Calculated properties

| crystal | space group | system | lab value | functional | remark | result |
|---|---|---|---|---|---|---|
| GaAlPAs | R3m | - | - | PBEsol on HSE06 bands+SOC | - | electron mobility at 300 K (mean over directions) 386.1 cm²/(V s); electron mobility at 300 K (in the basal plane) 332.9 cm²/(V s); electron mobility at 300 K (along c) 492.5 cm²/(V s); electron mobility at 300 K (along the stress) 492.5 cm²/(V s); electron mobility at 300 K (across the stress, on average) 332.9 cm²/(V s); hole mobility at 300 K (mean over directions) 230.5 cm²/(V s) |
| ordered GaP₀.₅As₀.₅ | P3m1, #156 | - | GaP0.5As0.5 (alloy, F-43m): electron mobility 250 cm²/(V s) (single crystal, film, 1.5e+17 carriers per cm³, 300 K, epitaxial, n-type, Se, Te or Sn doped) | PBEsol on HSE06 bands+SOC | - | electron mobility at 300 K (mean over directions) 1207 cm²/(V s); electron mobility at 300 K (in the basal plane) 1630 cm²/(V s); electron mobility at 300 K (along c) 361.1 cm²/(V s); electron mobility at 300 K (in the strained plane, on average) 1630 cm²/(V s); electron mobility at 300 K (normal to the strained plane) 361.1 cm²/(V s); hole mobility at 300 K (mean over directions) 541.0 cm²/(V s) |
| ordered Sc₀.₅In₀.₅N | P4̄m2, #115 | under uniaxial strain of -0.75% in the [001] direction | - | PBEsol on HSE06 bands+SOC | - | electron mobility at 300 K (mean over directions) 691.4 cm²/(V s); electron mobility at 300 K (along the stress) 562.1 cm²/(V s); electron mobility at 300 K (across the stress, on average) 756.0 cm²/(V s); hole mobility at 300 K (mean over directions) 44.24 cm²/(V s); hole mobility at 300 K (along the stress) 50.19 cm²/(V s); hole mobility at 300 K (across the stress, on average) 41.27 cm²/(V s) |
| YScAl₂N₄ | R3m, #160 | - | - | PBEsol on HSE06 bands+SOC | - | electron mobility at 300 K (mean over directions) 349.8 cm²/(V s); electron mobility at 300 K (in the basal plane) 383.2 cm²/(V s); electron mobility at 300 K (along c) 283.2 cm²/(V s); electron mobility at 300 K (in the strained plane, on average) 333.2 cm²/(V s); electron mobility at 300 K (normal to the strained plane) 383.2 cm²/(V s); hole mobility at 300 K (mean over directions) 302.8 cm²/(V s) |
| ordered Sc₀.₂₅In₀.₂₅Al₀.₅N | P4̄m2, #115 | (001) in-plane biaxial strain of +1.6% | - | PBEsol on HSE06 bands+SOC | - | electron mobility at 300 K (mean over directions) 819.2 cm²/(V s); electron mobility at 300 K (in the strained plane, on average) 809.6 cm²/(V s); electron mobility at 300 K (normal to the strained plane) 838.4 cm²/(V s); hole mobility at 300 K (mean over directions) 35.05 cm²/(V s); hole mobility at 300 K (in the strained plane, on average) 39.90 cm²/(V s); hole mobility at 300 K (normal to the strained plane) 25.37 cm²/(V s) |
| BaCa₂S₃ | P3̄m1, #164 | - | - | PBEsol on HSE06 bands+SOC | - | electron mobility at 300 K (mean over directions) 51.30 cm²/(V s); electron mobility at 300 K (in the basal plane) 52.66 cm²/(V s); electron mobility at 300 K (along c) 48.58 cm²/(V s) |
| MgHfN₂ | R3̄m, #166 | at a pressure of 2.5 GPa | - | PBEsol on HSE06 bands+SOC | - | electron mobility at 300 K (mean over directions) 303.1 cm²/(V s); electron mobility at 300 K (in the basal plane) 311.2 cm²/(V s); electron mobility at 300 K (along c) 286.9 cm²/(V s); hole mobility at 300 K (mean over directions) 100.0 cm²/(V s); hole mobility at 300 K (in the basal plane) 120.4 cm²/(V s); hole mobility at 300 K (along c) 59.16 cm²/(V s) |
| HfTiN₂O | I4mm, #107 | - | - | PBEsol on HSE06 bands+SOC | - | electron mobility at 300 K (mean over directions) 148.8 cm²/(V s); electron mobility at 300 K (in the basal plane) 222.5 cm²/(V s); electron mobility at 300 K (along c) 1.177 cm²/(V s); hole mobility at 300 K (mean over directions) 76.48 cm²/(V s); hole mobility at 300 K (in the basal plane) 113.6 cm²/(V s); hole mobility at 300 K (along c) 2.168 cm²/(V s) |
| SiP | R-3m | -2% biaxial strain in the (0001) plane | - | PBEsol on HSE06 bands+SOC | - | electron mobility at 300 K (mean over directions) 295.1 cm²/(V s); electron mobility at 300 K (in the strained plane, on average) 228.7 cm²/(V s); electron mobility at 300 K (normal to the strained plane) 427.9 cm²/(V s) |
| CdP2 | I4122 | - | - | PBEsol on HSE06 bands+SOC | - | electron mobility at 300 K (mean over directions) 206.4 cm²/(V s); electron mobility at 300 K (in the basal plane) 105.4 cm²/(V s); electron mobility at 300 K (along c) 408.3 cm²/(V s); hole mobility at 300 K (mean over directions) 120.6 cm²/(V s); hole mobility at 300 K (in the basal plane) 97.17 cm²/(V s); hole mobility at 300 K (along c) 167.5 cm²/(V s) |
| wurtzite ZnSe | - | under uniaxial strain of +2% in the [11̄00] direction | ZnSe (F-43m): hole mobility 28 cm²/(V s) (300 K, undoped); unstrained ZnSe (zincblende, F-43m): electron mobility 530 cm²/(V s) (298 K) | PBEsol on HSE06 bands+SOC | - | electron mobility at 300 K (mean over directions) 717.8 cm²/(V s); electron mobility at 300 K (along the stress) 710.2 cm²/(V s); electron mobility at 300 K (across the stress, on average) 721.6 cm²/(V s); hole mobility at 300 K (mean over directions) 67.68 cm²/(V s); hole mobility at 300 K (along the stress) 42.10 cm²/(V s); hole mobility at 300 K (across the stress, on average) 80.47 cm²/(V s) |
| wurtzite BP | P6₃mc, #186 | (101̄0) in-plane biaxial strain of +0.5% | unstrained BP (F-43m): hole mobility 500 cm²/(V s) (300 K, drift mobility, purest material); unstrained BP (zincblende, F-43m): electron mobility 120 cm²/(V s) (300 K, drift mobility) | PBEsol on HSE06 bands+SOC | doubtful | electron mobility at 300 K (mean over directions) 3527 cm²/(V s); electron mobility at 300 K (in the strained plane, on average) 3879 cm²/(V s); electron mobility at 300 K (normal to the strained plane) 2824 cm²/(V s); hole mobility at 300 K (mean over directions) 2633 cm²/(V s); hole mobility at 300 K (in the strained plane, on average) 1929 cm²/(V s); hole mobility at 300 K (normal to the strained plane) 4042 cm²/(V s) |